{"compound": "Ba2CdB2O6", "space_group": "C2/m", "system": "+2% uniaxial strain along [010]", "method": "r2SCAN", "softest optical mode frequency at q = 0 (negative if unstable) [1/cm]": 81.68, "direction-averaged optical dielectric constant": 3.371, "static refractive index n(0) averaged over directions": 1.836}
{"compound": "RhPd5", "space_group": "P4/mmm", "system": "-3% biaxial strain in the (100) plane, other dimensions held", "method": "PBEsol", "softest optical mode frequency at q = 0 (negative if unstable) [1/cm]": 86.56}
{"compound": "cubic barium zirconium oxide", "space_group": "Pm-3m", "system": "+3% shear strain between [110] and [001]", "experiment": "unstrained BaZrO3 (Pm-3m): electronic permittivity = 4", "method": "r2SCAN+D3(BJ)-ATM", "softest optical mode frequency at q = 0 (negative if unstable) [1/cm]": 94.80, "direction-averaged optical dielectric constant": 4.488, "static refractive index n(0) averaged over directions": 2.118}
{"compound": "Al₄AsSb₃", "space_group": "R3m", "system": "on the lattice of Ga4AsSb3", "method": "r2SCAN", "softest optical mode frequency at q = 0 (negative if unstable) [1/cm]": 45.72}